compound  system  theory  remark  result
bare NiSi(010), in the setting Pnma, whose b is the shortest axis  C atom (in C8H13Pt; bonded to 3 H and Pt; C-Pt 2.07 Å) of reacted Pt(MeCp)Me3 (split into C8H13Pt (on Si) and CH3 (on Si)), coverage 0.89 per nm²  r²SCAN ΔSCF on r²SCAN+rVV10 geometries  not checked against measurements; the thin slab distorts; the surface is metastable, as it has a lower form; other products may be lower  shift in carbon 1s binding energy from that of carbon bonded to 3 H and Pt in gaseous trimethyl(methylcyclopentadienyl)platinum(IV), after addition of the adsorbate-free surface's work function -0.59 eV; initial-state part of the C 1s shift (relative to C bonded to 3 H and Pt in gaseous Pt(MeCp)Me3, after adding the adsorbate-free surface's work function) 1.28 eV; final-state (screening) part of the C 1s shift (relative to C bonded to 3 H and Pt in gaseous Pt(MeCp)Me3, after adding the adsorbate-free surface's work function) -1.87 eV
SiMe4 adsorbed on bare Si(100), with buckled dimers (p(2×2))  adsorbed as the whole molecule, 0.85 per square nanometre  rev-vdW-DF2//r²SCAN+rVV10  the same calculation in r2SCAN+rVV10 missed its lab check  adsorption energy (negative if bound) -0.48 eV
gas-phase reaction YCl2(NHMe) → YCl2 + NHMe  -  r²SCAN-D4//PBE0-D3(BJ)  not checked against measurements  bond-breaking enthalpy at 298 K 372.1 kJ mol⁻¹
Mo(C₆H₆)₂ adsorbed on the hydroxylated α-Al₂O₃ (0001) surface (15.3 bridging OH nm⁻²)  adsorbed as the whole molecule, 0.73 per square nanometre  RPBE-D3//r²SCAN+rVV10  not checked against measurements  adsorption energy (negative if bound) -0.87 eV
Sn on S's site in free-standing monolayer 1T-HfS2  -  HSE  such sites, shapes and spins missed their lab check  total spin moment, charge state +2 0.0 μ_B; shortest Sn–S bond length, charge state +2 2.70 Å; atomic charge of Sn by Bader partitioning, total charge +2 0.48 e; total spin moment, charge state 0 2 μ_B; shortest Sn–Hf bond length, charge state 0 3.14 Å; atomic charge of Sn by Bader partitioning, total charge 0 -0.32 e
amorphous In-Ga-Zn oxide (In:Ga:Zn = 2:3:1)  Ga atom (neighbours O at 1.82, 1.83, 1.88 and 1.91 Å; H at 2.19 Å; nearest metal Ga at 3.06 Å; 2.19 Å from the defect) at interstitial H (charge 0; as H on metal; nearest metals Zn at 1.8 Å, Ga at 2.2 Å, In at 2.5 Å, Ga at 3.2 Å and Ga at 3.4 Å)  HSE06 on r²SCAN geometries  a learned potential made the glass; the structure isn't a minimum in HSE06; this form is never the stable one in HSE06  atomic s spin population ρs in the PAW sphere -0.004 electrons; p component of the local spin magnetization in the PAW sphere -0.001 electrons; l = 2 spin population in the atom's PAW augmentation sphere 0.007 electrons
3C-silicon carbide  zinc replacing silicon, uncharged, 2 unpaired e⁻  PBEsol (partly with r²SCAN force constants) + T-matrix and Boltzmann transport  the same calculation in r2SCAN missed its lab check; leaves out scattering by the defect's spin or reorientation; may not be converged in the phonon mesh; rough, as it's largely extrapolated to long waves; rough, as its spin state depends on the k-points  phononic thermal conductivity at 300 K with 1 × 10²¹ defects per cubic centimetre 68.6 W/mK
the aqueous conversion of [ZnF(H2O)5]⁺ (octahedral, singlet) to [ZnF(H2O)3]⁺ (tetrahedral, singlet)  balanced by liquid water  PBE0-D3(BJ)/SMD//B3LYP-D4 with no outer waters  not checked against measurements  standard Gibbs free energy change at 25 °C 8.1 kJ mol⁻¹
surface reaction Ru(CO)₂_ads → Ru(CO)_ads + CO_ads over Ru(10-15)  -  harmonic transition-state theory on rev-vdW-DF2  this method missed its lab check on barriers  log10(kf/s⁻¹) at 200 °C 11.8; log10(kf/s⁻¹) at 300 °C 12.0; log10(kf/s⁻¹) at 400 °C 12.0; log10 of the reverse rate coefficient in s⁻¹ per surface site at 300 °C, for unit coverages of the reacting species 10.7
Si-substituted Al site in an a-Al₂O₃ stack with TiN(001) electrodes on both sides and 5.2 more O per square nanometre  site coordinated to 1 N and 5 O, 2.2 Å from the electrode's surface plane at interface 1, 8.6×10¹³ cm⁻²  HSE  one site in one model; only its sign was checked against measurements  Δφbn (positive if EWF rises) -0.18 eV
methylated amorphous SiO₂ with 2.8 Si-CH₃/nm² and 1.4 OH/nm² (model of SiOCH)  reaction OH* + APTES → C9H22NO3Si* + H2O (APTES = (3-aminopropyl)triethoxysilane), 1.45 nm² surface unit cell, gas-phase pressure of 10 Pa  transition-state theory on ωB97M-V//r²SCAN+rVV10  r2SCAN+rVV10 missed its lab check on sticking probabilities; one patch of a glass that a learned potential made; the slab may have a lower form; with estimated vibrations  log10 of the net rate per site in s⁻¹ at 150 °C, for this reaction in the absence of competing ones -9.6; log10 of the net rate per site in s⁻¹ at 250 °C, for this reaction in the absence of competing ones -8.8; log10 of the net rate per site in s⁻¹ at 350 °C, for this reaction in the absence of competing ones -8.3; log10 of the net rate per site in s⁻¹ at 450 °C, for this reaction in the absence of competing ones -7.9
gaseous AlHI2⁺  doublet, cation of: hydridodiiodoaluminium  ωB97X-D3(BJ)  -  Al–H interatomic distance 1.546 Å; aluminum–iodine distance (centre to ligand) 2.471 Å; H–Al–I angle 139 degrees; iodine–aluminum–iodine angle 82 degrees
one Co atom on free-standing monolayer h-BN with a 21.8° tilt boundary of pentagons and heptagons, with N-N bonds  where it lands from above  r²SCAN+rVV10  this method missed its lab check  height relative to the layer mid-plane (negative below) 1.82 Å
clean (110) facet of W  reaction Mo(MeCp)(CO)2(NO) → Mo(MeCp)(CO)(NO)* + CO* (Mo(MeCp)(CO)2(NO) = dicarbonyl(methylcyclopentadienyl)(nitrosyl)molybdenum) at a full inhibitor layer of acetylacetone (enol) (bound by Hacac → C5H7O2* + ½ H2; 2.7 per nm²), 1.48 nm² surface unit cell, gas-phase pressure of 10 Pa  transition-state theory on rev-vdW-DF2//r²SCAN+rVV10  not checked against measurements; from a constrained structure, not a true saddle; the final products' energy is unknown; the top may be a constrained point on the way into the layer; with estimated vibrations  log10 of the net rate per site in s⁻¹ at 150 °C, for this reaction in the absence of competing ones -28.4; log10 of the net rate per site in s⁻¹ at 250 °C, for this reaction in the absence of competing ones -24.0; log10 of the net rate per site in s⁻¹ at 350 °C, for this reaction in the absence of competing ones -20.9
reduced-density amorphous InGaZnO₄ (ρ = 4.75 g cm⁻³)  Ga atom (bonded to 4 O; 2.83 Å from the defect) at interstitial H (charge -1; as a hydroxyl; nearest metals In at 2.7 Å, In at 2.8 Å, In at 2.8 Å, Ga at 2.8 Å and Ga at 2.9 Å)  LAK on r²SCAN geometries  such values missed their lab check; a learned potential made the glass; it may ionize in a larger cell; metals trap two of the electrons, and in HSE06 such forms are almost never as stable as charge +1; includes a lasting rearrangement of the glass; the sign means little, as η is near 1  C_Q (e²qQ/h) of ⁷¹Ga 16.7 MHz
OH⁻-mediated In–P bond scission in the InP model cluster InCl₂(H₂O)-PH₂ in water  microsolvated by 3 additional H2O, c(etchant) = 1 mol/L, bond hydrolysis  ωB97M-V/SMD//B3LYP-D4  this method missed its lab check; the metal has fewer neighbors than in many solids, so may react far more easily than its film; the metal may hold too few waters; ωB97M-V's barriers on metals are below measured ones  activation free energy at 25 °C (largest rise from the reactants or any earlier minimum) 101.6 kJ mol⁻¹; base-10 logarithm of the per-bond Eyring rate in s⁻¹ at 25 °C and an etchant concentration of 1 mol L⁻¹ -5.0